Computed values

alpha-quartz SiO2, N_i defect, charge -1, atom: N with 1 O at 1.46 Å and 2 Si at 1.70 Å, part of the defect; r²SCAN ΔSCF (remark: such values missed their lab check); ΔEB(N 1s) relative to N_O (q = -1): 3.48 eV; initial-state term of ΔEB(N 1s) (reference: N on the O site, defect charge -1): 3.41 eV; N 1s XPS shift due to final-state effects (referenced to nitrogen substituting for oxygen in the -1 charge state): 0.07 eV
pristine Ir(111), N atom (bonded to 2 N, and to Ir of the surface) of intact adsorbed benzotriazole, coverage 0.98 × 10¹⁴ cm⁻²; r²SCAN ΔSCF on r²SCAN+rVV10 geometries (remark: not checked against measurements); core-level N 1s binding-energy shift (relative to N bonded to 2 N in gaseous benzotriazole, after adding the adsorbate-free surface's work function): -1.37 eV; initial-state part of the N 1s shift (relative to N bonded to 2 N in gaseous benzotriazole, after adding the adsorbate-free surface's work function): 1.99 eV; final-state (screening) part of the N 1s shift (relative to N bonded to 2 N in gaseous benzotriazole, after adding the adsorbate-free surface's work function): -3.36 eV
sinoite (Si2N2O), (N_O–V_O) defect complex, charge +1, atom: N with 2 Si at 1.61 Å, part of the defect; HSE06 ΔSCF on r²SCAN geometries (remark: such values missed their lab check); N 1s BE shift vs. pristine crystal: -2.18 eV
2H-AlN, (Ge_Al–H_i) defect complex, charge 0, atom: N with 3 Al at 1.87 to 1.95 Å and 1 Ge at 1.90 Å, 1.9 Å from the defect; PBEsol ΔSCF on r²SCAN geometries (remark: such values missed their lab check); N 1s BE shift vs. pristine crystal: 0.21 eV
pristine monoclinic HfO2(-111), N atom (bonded to 2 C, and to Hf of the surface) of intact adsorbed pyridine, coverage 0.76 × 10¹⁴ cm⁻²; r²SCAN ΔSCF on r²SCAN+rVV10 geometries (remark: not checked against measurements); core-level N 1s binding-energy shift (relative to N bonded to 2 C in gaseous pyridine): 0.72 eV; initial-state part of the N 1s shift (relative to N bonded to 2 C in gaseous pyridine): 2.17 eV; final-state (screening) part of the N 1s shift (relative to N bonded to 2 C in gaseous pyridine): -1.45 eV
clean a-InGaZnO4 slab, N atom (bonded to 2 C and Si, and to Zn of the surface; one of 2 alike) of intact adsorbed SiMe2(NMe2)2, coverage 0.86 × 10¹⁴ cm⁻²; r²SCAN ΔSCF on r²SCAN+rVV10 geometries (remark: not checked against measurements; one small patch, and a learned potential made the glass); N 1s core-electron binding energy shift (ΔCEBE) from N with 2 C and one Si as bonded neighbors in an isolated Me2Si(NMe2)2 molecule: 2.15 eV; N 1s BE shift (initial-state only, vs. N bound to 2 C and Si in (Me2N)2SiMe2 gas): 3.44 eV; final-state screening contribution to the N 1s core-level shift vs N bound to 2 C and one Si in gaseous bis(dimethylamino)dimethylsilane: -1.29 eV
beta-Si3N4, Ge_N defect, charge -1, on the N site with 3 Si at 1.73 to 1.74 Å, atom: N with 3 Si at 1.69 to 1.77 Å, 2.8 Å from the defect; HSE06 ΔSCF on r²SCAN geometries (remark: such values missed their lab check); nitrogen 1s core-electron binding energy minus its value at the same site in the defect-free lattice: -1.09 eV; N 1s XPS chemical shift vs. the mean of all nitrogen sites in the defect-free crystal: -0.99 eV
α-Al2O3 [R-3c], Ga on Al's site next to N on O's site, charge -1, atom: N with 3 Al at 1.82 to 1.90 Å and 1 Ga at 1.83 Å, part of the defect; PBEsol ΔSCF on r²SCAN geometries (remark: such values missed their lab check); ΔEB(N 1s) relative to N_O (q = -1): 0.37 eV
α-GaN, Ge_N defect, charge -1, atom: N with 4 Ga at 1.91 to 1.97 Å, 3.3 Å from the defect; PBEsol ΔSCF on r²SCAN geometries (remark: such values missed their lab check); N 1s BE shift vs. pristine crystal: -0.56 eV
pristine Cu(111), N atom (bonded to 2 C and Hf, and to Cu of the surface; one of 3 alike) of intact adsorbed HfCp(NMe2)3, coverage 0.67 × 10¹⁴ cm⁻²; RPBE ΔSCF on r²SCAN+rVV10 geometries (remark: not checked against measurements); ΔEB(N 1s) relative to gas-phase CpHf(NMe2)3 (N bound to 2 C and Hf), with Φ of the adsorbate-free surface added to the adsorbate's EB: 0.53 eV
zircon-type HfSiO4, (N_O–V_O) defect complex, charge +1, atom: N with 1 Si at 1.63 Å and 2 Hf at 2.15 Å, part of the defect; PBEsol ΔSCF on r²SCAN geometries (remark: such values missed their lab check); ΔEB(N 1s) relative to N_O (q = -1): 1.18 eV
pristine TiN(100), N atom (bonded to 2 C and Ta, and to Ti of the surface; one of 3 alike) of intact adsorbed Ta(NMe2)5, coverage 0.86 × 10¹⁴ cm⁻²; PBEsol ΔSCF on r²SCAN+rVV10 geometries (remark: not checked against measurements); core-level N 1s binding-energy shift (relative to N bonded to 2 C and Ta in gaseous Ta(NMe2)5, 1.44, 1.45 and 2.03 Å from its heavy neighbours, after adding the adsorbate-free surface's work function): -1.03 eV
pristine Ru(0001), N atom (in C6H18HfN3; bonded to 2 C and Hf) of the adsorbed product of the step Hf(NMe2)4 → Hf(NMe2)3* + NMe2*, coverage 0.99 × 10¹⁴ cm⁻²; RPBE ΔSCF on r²SCAN+rVV10 geometries (remark: not checked against measurements; the product may have lower forms; the hole is probably overscreened in this small cell); ΔBE(N 1s) vs. N bonded to 2 C and Hf in Hf(NMe2)4(g) after adding Φ of the adsorbate-free surface: 0.00 eV
hydroxylated (0001) surface of wurtzite ZnO with 5.6 bridging OH groups per nm², N atom (in C6H18N3Zr; bonded to 2 C and Zr, and to Zn of the surface; one of 2 alike) of the adsorbed product of the step O-H* + Zr(NMe2)4 → O-Zr(NMe2)3* + HNMe2, coverage 0.92 × 10¹⁴ cm⁻²; PBEsol ΔSCF on r²SCAN+rVV10 geometries (remark: not checked against measurements; the slab has an unscreened polarization field; the product may have lower forms); core-level shift (CLS) of N 1s relative to N with 2 C and one Zr as bonded neighbours in the isolated Zr(NMe2)4 molecule: -1.91 eV
hydroxylated (001) face of anatase-phase TiO2 bearing 4.7 terminal OH groups per square nanometer, N atom (in C11H24HfN3; bonded to H, 2 C and Hf) of reacted HfCp(NMe2)3 (turned into C11H24HfN3 (with H from the slab, on O)), coverage 0.78 × 10¹⁴ cm⁻²; HSE06 ΔSCF on r²SCAN+rVV10 geometries (remark: not checked against measurements; the real surface's full reconstruction is left out; other products may be lower); N 1s binding energy shift vs. N bound to 2 C and Hf in HfCp(NMe2)3 vapor: 2.20 eV
Si3N4 on Si(111), N atom (bonded to 1 H at 1.02 Å and 3 Si at 1.82 to 1.88 Å; 5.2 Å into the amorphous Si3N4 from the interface) in a stack; HSE06 ΔSCF (remark: atoms' shifts narrowly missed their lab check; one small model of the interface); core-level shift (CLS) of N 1s from its mean binding energy at interior sites of the amorphous Si3N4: 2.08 eV